compound	symmetry	theory	result
cubic Fe$_4$MoPt	F$\bar{4}$3m	r²SCAN	electronic density of states N(E$_F$) with SO coupling 0.61 per eV per atom
tetragonal CoLa$_4$Sb$_2$	I4/mmm	r2SCAN+rVV10	electronic density of states N(E$_F$) with SO coupling 0.75 per eV per atom
cubic La$_3$Pd$_3$Sb$_4$	I$\bar{4}$3d	r2SCAN+rVV10	electronic density of states N(E$_F$) with SO coupling 0.72 per eV per atom
monoclinic AuRhSb$_4$	P2$_1$/c	r²SCAN	electronic density of states N(E$_F$) with SO coupling 0.18 per eV per atom
orthorhombic AuNSc$_4$Si	Cmcm	r²SCAN	electronic density of states N(E$_F$) with SO coupling 0.44 per eV per atom
Hf3Ru4Al	R-3m	r²SCAN	electronic density of states N(E$_F$) with SO coupling 0.39 per eV per atom; cohesive energy per atom with spin-orbit coupling (SOC) 6.61 eV/atom
cubic ordered Ta$_{0.5}$Nb$_{0.5}$	Fd$\bar{3}$m	r²SCAN	electronic density of states N(E$_F$) with SO coupling 1.35 per eV per atom; cohesive energy per atom with spin-orbit coupling (SOC) 6.93 eV/atom
cubic Ba$_4$Bi$_3$O$_{12}$Zn	Im$\bar{3}$m	r²SCAN	electronic density of states N(E$_F$) with SO coupling 0.07 per eV per atom
monoclinic Ac$_2$N$_3$V	C2/c	r²SCAN	electronic density of states N(E$_F$) with SO coupling 0.45 per eV per atom
cubic Ni$_6$SbSc$_{12}$	Im$\bar{3}$	r²SCAN	electronic density of states N(E$_F$) with SO coupling 1.00 per eV per atom
rhombohedral BaPdSn$_2$	R$\bar{3}$m	r²SCAN	electronic density of states N(E$_F$) with SO coupling 0.36 per eV per atom
tetragonal Mn$_2$PuSi$_2$	I4/mmm	r²SCAN	electronic density of states N(E$_F$) with SO coupling 0.25 per eV per atom
Tl3VBr7	C2	r2SCAN+U+rVV10	electronic density of states N(E$_F$) with SO coupling 0.12 per eV per atom
tetragonal PRu$_2$W	P4/mmm	r²SCAN	electronic density of states N(E$_F$) with SO coupling 0.40 per eV per atom; cohesive energy per atom with spin-orbit coupling (SOC) 6.02 eV/atom
orthorhombic B$_4$PuRu	Pbam	r²SCAN	electronic density of states N(E$_F$) with SO coupling 0.41 per eV per atom
rhombohedral Ag$_2$AuPt	R$\bar{3}$m	r²SCAN	electronic density of states N(E$_F$) with SO coupling 0.34 per eV per atom
orthorhombic IrPt$_2$Zn$_4$	Cmmm	r²SCAN	electronic density of states N(E$_F$) with SO coupling 0.28 per eV per atom; cohesive energy per atom with spin-orbit coupling (SOC) 3.60 eV/atom
Hf2VFeAl2	Amm2	r²SCAN	electronic density of states N(E$_F$) with SO coupling 0.71 per eV per atom; cohesive energy per atom with spin-orbit coupling (SOC) 5.09 eV/atom
PtAgAu2Sn6	P21/c	r²SCAN	electronic density of states N(E$_F$) with SO coupling 0.37 per eV per atom
hR24-tungsten triboride	-	r²SCAN	electronic density of states N(E$_F$) with SO coupling 0.08 per eV per atom; cohesive energy per atom with spin-orbit coupling (SOC) 6.84 eV/atom
Sr2Ag3AuSb4	P-4m2	r2SCAN+rVV10	electronic density of states N(E$_F$) with SO coupling 0.27 per eV per atom
tetragonal FeIrPd	P4/nmm	r²SCAN	electronic density of states N(E$_F$) with SO coupling 0.73 per eV per atom
rhombohedral Cs$_2$O$_{12}$PaW$_3$	R$\bar{3}$m	r²SCAN	electronic density of states N(E$_F$) with SO coupling 0.35 per eV per atom
monoclinic Rb$_2$Sb$_2$Tl	C2/m	r2SCAN+rVV10	electronic density of states N(E$_F$) with SO coupling 0.47 per eV per atom